DFT results

crystal; symmetry; system; functional; theoretical smallest direct gap [eV]
Na3Cl2Br; P-6m2; (11-20) surface, 4.0 Å film; hybrid DFT (HSE06); 6.044
Al6SbP2As3; P31m; (10-10) surface, 6.0 Å film; HSE06@PBE; 1.773